Simulation summary

[LDA] ZnO (wurtzite), Sc content 12.5% of cation sites, compensating cation vacancies 6.25% of cation sites, stress-free, one quasi-random Zn39Sc6O48 cell (remark: the same calculation in r2SCAN+rVV10 missed its lab check): ion-clamped dielectric constant perpendicular to c = 4.45, high-frequency dielectric constant parallel to the c axis = 4.53